First-principles data

[ωB97M-V//PBE0-D3(BJ)] the gas-phase reaction Zr(MeCp)(OiPr)3 → Zr(MeCp)(OiPr)2 + OiPr (remark: not checked against measurements): BDE_298 = 452.5 kJ mol⁻¹, ΔGr at 298 K and 1 bar = 397 kJ mol⁻¹, ΔGr at 500 K and 1 bar = 356 kJ mol⁻¹, ΔGr at 700 K and 1 bar = 316 kJ mol⁻¹